{"compound": "orthorhombic HfZr2PtAu2Al3", "space_group": "Amm2", "method": "hybrid DFT (HSE06)", "density of states within about 0.4 eV of the Fermi level [states/eV per atom]": 0.280, "shear modulus (Hill average) [GPa]": 81.77, "Young's modulus (Hill average) [GPa]": 208.6, "Poisson's ratio (Hill average)": 0.275}
{"compound": "hexagonal Mg6CuGa2", "space_group": "P-62m", "method": "DFT (r2SCAN)", "density of states within about 0.4 eV of the Fermi level [states/eV per atom]": 0.342}
{"compound": "TaIr8Al27", "space_group": "R3m", "system": "far pair", "method": "TM", "density of states within about 0.4 eV of the Fermi level [states/eV per atom]": 0.205}
{"compound": "monoclinic LaZn5Ga7", "space_group": "C2", "system": "neutral La antisite on the Ga site (La_Ga) (next to 7 Ga, 1 La and 6 Zn), 26-site supercell", "method": "DFT (r2SCAN)", "density of states within about 0.4 eV of the Fermi level [states/eV per atom]": 0.363}
{"compound": "orthorhombic WP2", "space_group": "Cmc21", "method": "optB86b-vdW", "density of states within about 0.4 eV of the Fermi level [states/eV per atom]": 0.184}
{"compound": "tetragonal PtNi3Ge2Si2", "space_group": "P4mm", "method": "vdW-DF-C09", "density of states within about 0.4 eV of the Fermi level [states/eV per atom]": 0.307}
{"compound": "Ta3NbC", "space_group": "P-1", "system": "neutral Ta vacancy (site 2 of 3), 30-atom cell", "method": "hybrid DFT (HSE06)", "density of states within about 0.4 eV of the Fermi level [states/eV per atom]": 0.576}
{"compound": "tetragonal Ti4Rh3Co", "space_group": "P4/mmm", "system": "Hf dopant on a Ti site (Hf_Ti) (13-fold site), site fraction 1/16", "method": "r²SCAN+rVV10", "density of states within about 0.4 eV of the Fermi level [states/eV per atom]": 0.952, "spin polarisation near the Fermi level [%]": 12.32, "largest spin moment on one atom [μB]": 1.472}
{"compound": "hexagonal Au3Ag3Al2", "space_group": "P-62m", "method": "DFT (LDA)", "density of states within about 0.4 eV of the Fermi level [states/eV per atom]": 0.219}
{"compound": "monoclinic Y6P2SbAs3", "space_group": "Cm", "method": "DFT (r2SCAN)", "density of states within about 0.4 eV of the Fermi level [states/eV per atom]": 0.111, "energy of mixing from Y3PSb2 and Y3PAs2 in the P-3m1 structure [meV/atom]": 12.59}
{"compound": "monoclinic Au4Cu3In", "space_group": "C2/m", "method": "DFT-PBEsol", "remark": "doubtful: it relaxed to a cell whose proportions differ from the given one's by over 8%", "density of states within about 0.4 eV of the Fermi level [states/eV per atom]": 0.292}
{"compound": "gamma-TiAl", "space_group": "P4/mmm", "method": "hybrid DFT (HSE06)", "density of states within about 0.4 eV of the Fermi level [states/eV per atom]": 0.588}
{"compound": "rhombohedral BaSn4Sb2", "space_group": "R-3m", "system": "neutral Sn vacancy (V_Sn) (10-fold site), 28-site supercell", "method": "MS0", "remark": "doubtful", "density of states within about 0.4 eV of the Fermi level [states/eV per atom]": 0.444}
{"compound": "trigonal TaSn3SSe7", "space_group": "P3m1", "system": "Te dopant on a S site (Te_S), site fraction 1/4", "method": "rVV10", "density of states within about 0.4 eV of the Fermi level [states/eV per atom]": 0.261}
{"compound": "hexagonal CaRh6As4", "space_group": "P-6m2", "system": "neutral Rh vacancy (V_Rh) (4-fold site), 33-site supercell", "method": "r²SCAN+D3(BJ)-ATM", "density of states within about 0.4 eV of the Fermi level [states/eV per atom]": 0.447}
{"compound": "1T-TaS2", "system": "In dopant on a Ta site (In_Ta), site fraction 1/9", "method": "DFT-PBEsol", "density of states within about 0.4 eV of the Fermi level [states/eV per atom]": 0.432}